{"compound": "cubic Zr3Ti2TaO", "space_group": "Fd-3m, no. 227", "method": "r2SCAN", "modulus of rigidity (G) [GPa]": 51, "elastic modulus [GPa]": 136}
{"compound": "tetragonal BaZn2N2(001) slab", "space_group": "I4_1/amd, no. 141", "method": "r2SCAN", "ionization potential [eV]": 3.38}
{"compound": "trigonal MgCd2P2", "space_group": "P-3m1, no. 164", "method": "HSE06", "calculated direct band gap [eV]": 1.24}
{"compound": "MnCN2", "space_group": "I-42d", "method": "r2SCAN", "net spin moment [μB per atom]": 0.00}
{"compound": "rock-salt MgSe", "space_group": "Fm-3m", "method": "HSE06", "calculated E_gap [eV]": 2.66, "experimental value": "MgSe (zincblende, F-43m): band gap = 4.0 eV"}
{"compound": "monoclinic RbCa2Y3In2Te8", "space_group": "C2/m, no. 12", "method": "r2SCAN", "atomic volume [Å^3/atom]": 34.6}
{"compound": "trigonal Hf3TeSe5", "space_group": "P31m, no. 157", "method": "r²SCAN+rVV10", "modulus of rigidity (G) [GPa]": 23, "elastic modulus [GPa]": 56}
{"compound": "orthorhombic RbV4O10F", "space_group": "Cmc2_1, no. 36", "system": "temperature: 300", "method": "Boltzmann equation in PET-MAD, on a structure that the potential relaxed and DFT didn't", "MLIP-BTE fraction of phonon thermal conductivity arising from intermode tunneling at room temperature [%]": 45.00, "four-phonon scattering rate normalized to the total rate for heat-carrying phonons at room temperature (BTE with MLP force constants) [%]": 12.0, "Λ at κ_cum/κL = 0.5 (MLP-based phonon BTE, 300 K) [nm]": 2.9, "300 K lattice thermal conductivity (LTC) along a from the Peierls–Boltzmann equation using a machine-learned potential [W/m-K]": 0.74, "MLIP-based phonon thermal conductivity in the b direction at room temperature from Boltzmann transport theory [W/m-K]": 1.43, "c-axis phonon thermal conductivity κph at room temperature (Boltzmann transport equation, MLFF) [W/m-K]": 1.46}
{"compound": "tetragonal LiCu2VSe4", "space_group": "P-42m, no. 111", "system": "temperature: 300", "method": "Boltzmann equation in the hybrid HSE06", "average κL at room temperature (HSE06, BTE) [W/m-K]": 4.91, "κL along the lowest-κL direction (HSE06, 300 K) [W/m-K]": 3.13, "κ_lat anisotropy (most conductive over least conductive direction) at room temperature in HSE06": 1.9, "HSE06 average phonon linewidth-to-frequency ratio at room temperature [%]": 2.5, "off-diagonal share of the lattice thermal conductivity at room temperature in an HSE06 BTE calculation [%]": 1.38}
{"compound": "PtGeTe", "space_group": "P213", "system": "carriers: electrons", "method": "HSE06", "minimum direct CB1–CB2 splitting near the CBM (HSE06, up to 5 eV) [eV]": 0.00}
{"compound": "cubic Si11As4", "space_group": "F-43m, no. 216", "system": "wavelength: 850, thickness: 600, diameter: 5, bias: 1.2, gap: HSE06, bands: hse06, electron mobility: 1000, hole mobility: 120", "method": "HSE06, with r²SCAN's spin-orbit correction", "remark": "with an input set by hand", "calculated band gap energy Eg of the photodiode material [eV]": 1.04}
{"compound": "orthorhombic Ti3InO", "space_group": "Cmcm, no. 63", "method": "phonons alone in r²SCAN, at 300 K", "r2SCAN electron mean free path at room temperature, including any spin-orbit correction [nm]": 4.4, "resistivity due to electron-phonon scattering at room temperature [micro-ohm cm]": 57.32}
{"compound": "tetragonal BaSrScTaO6", "space_group": "I-4, no. 82", "method": "r2SCAN", "net spin moment [μB per atom]": 0.00}
{"compound": "monoclinic ordered Hf0.75Ti0.25NiGe(013) slab", "space_group": "Pm, no. 6", "system": "no spin", "method": "r2SCAN", "E_surf [J m⁻²]": 2.04}
{"compound": "tetragonal beryllium carbonate", "space_group": "P4_122, no. 91", "method": "r2SCAN", "modulus of rigidity (G) [GPa]": 30, "elastic modulus [GPa]": 79}
{"compound": "Tl4Te2SeS", "space_group": "Pmc21", "method": "r²SCAN+rVV10", "net spin moment [μB per atom]": 0.00}